When AuCl₆CsCuRb (I4̄m2, no. 119) is calculated with LC-ωPBE (remark: doubtful: it includes the strain energy of another functional's geometry), the formation energy referenced to the I4/mmm phases of Cs₂CuAuCl₆ and Rb₂CuAuCl₆ is 0.786 meV/atom.

Measurements on USi2 (phase not stated) find a work function of 3 eV (thermionic emission). We ran hybrid DFT (HSE06) on a (112̄0) slab of β-uranium disilicide (P6/mmm, no. 191) (slab thickness = 10.0 Å) (remark: doubtful) and found that its work function Φ is 3.82 eV.